According to r2SCAN+rVV10, the reaction NH2* + H2S → SH* + NH3 (surface group's replacement) on amorphous Si3N4 with 4.3 NH2 and 4.3 NH per nm² (slab area 1.16 nm² per cell) (remark: one patch of a glass that a learned potential made) has a Hirshfeld charge of the reacting N atom (at the transition state) of -0.14 e, a Hirshfeld charge of the reacting S atom (at the transition state) of -0.29 e and a Hirshfeld charge of the reacting H atom (at the transition state) of 0.12 e.